compound, system, functional, result
saddle point of the gas-phase protolysis reaction MoOCl3 + HN(CH3)2 → MoO(N(CH3)2)Cl2 + HCl, on the doublet potential energy surface, ωB97X-D3(BJ), abs(ν_imag) 262 cm^-1; Σq_Hirshfeld (atoms of reactant 1) -0.10 e; summed atomic spin populations Σρ_spin of the reactant 1 fragment 0.94
"SiCl4 + CH3C(O)OH → SiCl3OC(CH3)(O) + HCl TS (protolysis, gas phase)", on the S = 0 spin surface, ωB97X-D3(BJ), abs(ν_imag) 226 cm^-1; Σq_Hirshfeld (atoms of reactant 1) -0.24 e
transition state of the gas-phase protolysis Si(CH3)(N(CH3)2)(NH2)2 + NH3 → Si(N(CH3)2)(NH2)3 + CH4, on the S = 0 spin surface, ωB97X-D3(BJ), abs(ν_imag) 1185 cm^-1; d(Si–H) of the additional bond between the reactants 1.94 Å; Mayer bond order for the additional inter-reactant Si-H bond 0.15; Σq_Hirshfeld (atoms of reactant 1) -0.20 e
the transition state of the gas-phase silylation RhCl(PF3)2 + SiHCl3 → Rh(SiCl3)(PF3)2 + HCl, "singlet path, step 1 of 2", ωB97X-D3(BJ), abs(ν_imag) 231 cm^-1; d(Rh–H) of the additional bond between the reactants 1.55 Å; Mayer bond order for the additional inter-reactant Rh-H bond 0.73; Σq_Hirshfeld (atoms of reactant 1) 0.07 e
transition structure for formation of WBr4Cl and TiBrCl3 via gas-phase ligand exchange of WBr5 with TiCl4, "doublet path, step 1 of 2", ωB97X-D3(BJ), abs(ν_imag) 34 cm^-1; Σq_Hirshfeld (atoms of reactant 1) -0.02 e; summed atomic spin populations Σρ_spin of the reactant 1 fragment 1.00
transition state of the gas-phase protolysis Al(CH3CH(CH3)O)(CH3)2 + CH3CH2OH → Al(CH3CH2O)(CH3)2 + CH3CH(CH3)OH, on the S = 0 spin surface, ωB97X-D3(BJ), abs(ν_imag) 1023 cm^-1; Σq_Hirshfeld (atoms of reactant 1) -0.04 e
transition state of the gas-phase ligand exchange Rh(EtCp)(chd) + AlH3 → RhH(chd) + AlH2(EtCp), "singlet path, step 1 of 2; chd: 1,3-cyclohexadiene", ωB97X-D3(BJ), abs(ν_imag) 257 cm^-1; d(Rh–Al) of the additional bond between the reactants 3.02 Å; Mayer bond order for the additional inter-reactant Rh-Al bond 0.15; Σq_Hirshfeld (atoms of reactant 1) 0.30 e
transition state for the gas-phase abstraction reaction Nb(CH3O)5 + O → Nb(CH3O)4(HCHO) + OH, triplet channel, ωB97X-D3(BJ), abs(ν_imag) 543 cm^-1; d(Nb–O) of the additional bond between the reactants 2.20 Å; Mayer bond order for the additional inter-reactant Nb-O bond 0.51; r(O–O) for the extra bond between the two reactant fragments 2.27 Å; Mayer bond order of the additional O–O bond between the two reactants 0.22; Σq_Hirshfeld (atoms of reactant 1) 0.18 e
transition structure for the gas-phase insertion reaction between RuCl2(CO)3 and SiCl2 to give Ru(SiCl3)Cl(CO)3, step 2 of the 2-step path with 2S+1 = 1, ωB97X-V, abs(ν_imag) 116 cm^-1; Σq_Hirshfeld (atoms of reactant 1) -0.01 e
"TiBr3I + HI → TiBr2I2 + HBr TS (protolysis, gas phase)", on the S = 0 spin surface, ωB97X-D3(BJ), abs(ν_imag) 558 cm^-1; Σq_Hirshfeld (atoms of reactant 1) -0.07 e
transition state of the gas-phase protolysis WH2Cp2 + HN(CH3)2 → WH(N(CH3)2)Cp2 + H2, on the S = 0 spin surface, ωB97X-D3(BJ), abs(ν_imag) 609 cm^-1; Σq_Hirshfeld (atoms of reactant 1) -0.08 e
"GeCl4 + H2O2 → GeCl3OOH + HCl TS (protolysis, gas phase)", on the S = 0 spin surface, ωB97X-D3(BJ), abs(ν_imag) 586 cm^-1; Σq_Hirshfeld (atoms of reactant 1) -0.12 e
the transition state of the gas-phase protolysis Al(CH3)I2 + HI → AlI3 + CH4, singlet path, ωB97X-D3(BJ), abs(ν_imag) 821 cm^-1; d(Al–H) of the additional bond between the reactants 1.91 Å; Mayer bond order for the additional inter-reactant Al-H bond 0.14; Σq_Hirshfeld (atoms of reactant 1) -0.11 e
the transition state of the gas-phase oxidative addition PtCl2(CO)2 + SiHCl3 → PtH(SiCl3)Cl2(CO)2, singlet path, ωB97X-D3(BJ), abs(ν_imag) 189 cm^-1; Σq_Hirshfeld (atoms of reactant 1) 0.02 e
transition state for gas-phase oxidative addition of SiH2Cl2 to RuCl2(CO)2 to give Ru(SiH2Cl)Cl3(CO)2, triplet channel, ωB97X-V, abs(ν_imag) 110 cm^-1; Σq_Hirshfeld (atoms of reactant 1) 0.08 e; summed atomic spin populations Σρ_spin of the reactant 1 fragment 1.56
second transition state in the aqueous cleavage of the Si-O bond of SiH3-OH by HF, "3 further explicit waters, etchant at 1 mol/L, associative path; at this point: 2 H transfers", B3LYP-D4/C-PCM, magnitude of the unstable-mode frequency 356 cm^-1
transition state of the gas-phase oxidative addition WCp2 + Cl2 → WCp2Cl2, triplet channel, ωB97X-D3(BJ), abs(ν_imag) 24 cm^-1; Σq_Hirshfeld (atoms of reactant 1) -0.05 e; summed atomic spin populations Σρ_spin of the reactant 1 fragment 1.99
transition state of the gas-phase ligand exchange MoH2Cp2 + Al(N(CH3)2)3 → MoH(N(CH3)2)Cp2 + AlH(N(CH3)2)2, on the S = 0 spin surface, ωB97X-D3(BJ), abs(ν_imag) 449 cm^-1; d(Mo–Al) of the additional bond between the reactants 3.27 Å; Mayer bond order for the additional inter-reactant Mo-Al bond 0.18; Σq_Hirshfeld (atoms of reactant 1) 0.38 e
"AlH(CH3)Cl + HCl → AlHCl2 + CH4 TS (protolysis, gas phase)", on the S = 0 spin surface, ωB97X-D3(BJ), abs(ν_imag) 786 cm^-1; Σq_Hirshfeld (atoms of reactant 1) -0.07 e
the transition state of the gas-phase ligand exchange Rh(EtCp)(CO)2 + AlCl3 → RhCl(CO)2 + Al(EtCp)Cl2, "singlet path, step 1 of 2", ωB97X-D3(BJ), abs(ν_imag) 103 cm^-1; Σq_Hirshfeld (atoms of reactant 1) 0.37 e
"Ti(OH)Br3 + H2O → Ti(OH)2Br2 + HBr TS (protolysis, gas phase)", on the S = 0 spin surface, ωB97X-D3(BJ), abs(ν_imag) 802 cm^-1; Σq_Hirshfeld (atoms of reactant 1) -0.06 e
"TaHBr4 + H2 → TaH2Br3 + HBr TS (protolysis, gas phase)", on the S = 0 spin surface, ωB97X-D3(BJ), abs(ν_imag) 393 cm^-1; Σq_Hirshfeld (atoms of reactant 1) 0.00 e
transition state of the gas-phase oxidative addition Ir(hfac)(CO)2 + NH3 → IrH(hfac)(NH2)(CO)2, singlet path; hfac: hexafluoroacetylacetonate, ωB97X-D3(BJ), abs(ν_imag) 1231 cm^-1; Σq_Hirshfeld (atoms of reactant 1) -0.02 e
the transition state of the gas-phase oxidative addition NbCp(CO)3 + CH3CH2I → Nb(C2H5)CpI(CO)3, singlet path, ωB97X-D3(BJ), abs(ν_imag) 466 cm^-1; Σq_Hirshfeld (atoms of reactant 1) -0.05 e